LDA+SOC predicts that Zr$_3$Au$_2$In (P4/mmm) has an electronic density of states near the Fermi level (within about 0.2 eV) of 0.891 states/eV per atom. r2SCAN gives Y$_2$Co$_5$P$_2$ (P4/mmm) (ε$_{biax}$ = +3% in the (001) plane) an electronic density of states near the Fermi level (within about 0.2 eV) of 0.654 states/eV per atom, a spin polarisation in the vicinity of the Fermi level of -23.42 % and a highest spin moment of any atom of 1.501 μ_B. PBEsol gives Fe$_5$Pt$_3$ (I$\bar{4}$m2) (pressure: 6 GPa) an electronic density of states near the Fermi level (within about 0.2 eV) of 1.039 states/eV per atom, a spin polarisation in the vicinity of the Fermi level of -16.17 % and a highest spin moment of any atom of 2.804 μ_B. vdW-DF-cx gives K4IrS4 (C2/m) (remark: not the ground state) an electronic density of states near the Fermi level (within about 0.2 eV) of 0.554 states/eV per atom, a spin polarisation in the vicinity of the Fermi level of -62.32 % and a highest spin moment of any atom of 1.111 μ_B.